DD-PBE0 on HSE06 geometries run on monoclinic Ga2O3, Be_Ga–In_Ga, S = 1/2 center of charge 0 and roughly C1 symmetry, on one Ga site coordinated by 4 O at 1.84 Å on average and another by 6 O at 2.00 Å on average finished: N↑ − N↓ summed over all Be atoms = -0.01 electrons, N↑ − N↓ summed over all Ga atoms = -0.01 electrons, N↑ − N↓ summed over all In atoms = 0.00 electrons, N↑ − N↓ summed over all O atoms = 1.02 electrons